First-principles data

DFT-r2SCAN run on Be2Cd2Se3S (space group Cm), on the lattice of Be2Zn2Se3S finished: static k value = 8.6
r2SCAN+SOC run on Cu2CdSiSeTe3 (space group Cm), -2% uniaxial strain along [100] finished: average volume per atom = 26.3 Å³ per atom
r2SCAN+D4 run on Al2S2Se (space group I41md) finished: harmonic average of the effective mass of holes over crystal directions = 1.900 mₑ
DFT-PBEsol run on Y2PtAg (space group P4/mmm) finished: θ_D from elastic constants = 223.6 K
SevenNet-l3i5 (machine-learned potential) run on CaMgAl2 (space group Fm-3m) finished: arithmetic mean of the Voigt and Reuss shear moduli = 18.98 GPa, E_VRH = 49.97 GPa, C11 = 55.43 GPa, C12 = 40.35 GPa, C44 = 34.57 GPa, polycrystalline Poisson's ratio ν (Hill average) = 0.316
DFT-HSE06 run on foordite (SnNb2O6), -3% biaxial strain in the (001) plane finished: calculated E_g = 2.44 eV [measured: unstrained SnNb2O6 (C2/c): optical gap 2.3 eV (powder, diffuse reflectance)]
r2SCAN+D3(BJ) run on Cs2H4AsP (space group Imm2) finished: average volume per atom = 22.4 Å³ per atom
r2SCAN+D3(BJ) run on Ca2AsPS6 (space group R3), +1% biaxial strain in the (0001) plane, other dimensions held finished: softest optical mode frequency at q = 0 (negative if unstable) = 39.83 cm⁻¹
SevenNet-0 (machine-learned potential) run on Ag2SiS3 (space group P2_1/c) finished: average volume per atom = 22.5 Å³ per atom
DFT-PBEsol run on Rb2NaLiSe2 (space group P-4m2) finished: harmonic average of the effective mass of holes over crystal directions = 1.011 mₑ, arithmetic mean of the Voigt and Reuss shear moduli = 11.78 GPa, E_VRH = 30.11 GPa, C11 = 40.51 GPa, C12 = 11.44 GPa
PBEsol+SOC run on Gd2Si2O7 (space group C2/m), at 5 GPa finished: largest atomic spin magnetic moment = 6.739 Bohr magnetons, max. abs. orbital moment on a single atom = 0.015 Bohr magnetons
DFT-HSE06 run on MnGa (space group P2_13), at 5 GPa finished: softest optical mode frequency at q = 0 (negative if unstable) = -38.59 cm⁻¹
DFT (LDA) run on MgO2 (space group Pa-3) finished: heat of formation = -2.04 eV atom⁻¹ [measured: formation enthalpy -148.9 kcal/mol (298 K)]
PET-OMAD-S (machine-learned potential) run on Y2CuGa3 (space group Cm) finished: arithmetic mean of the Voigt and Reuss shear moduli = 53.30 GPa, E_VRH = 130.1 GPa, polycrystalline Poisson's ratio ν (Hill average) = 0.220, longitudinal wave velocity of the polycrystalline aggregate = 4.744 km/s, transverse elastic wave velocity in the polycrystal = 2.843 km/s, θ_D from elastic constants = 351.5 K
DD-r2SCANH run on LiNbO3-type MgTiO3, -0.5% uniaxial strain along [0001] finished: calculated E_g = 5.59 eV [measured: unstrained MgTiO3 (R-3): band gap 3.7 eV (298 K)]
DFT-PBEsol run on Pd2Cu2Sn (space group I4mm), on the lattice of Au2Cu2Sn finished: softest optical mode frequency at q = 0 (negative if unstable) = 63.82 cm⁻¹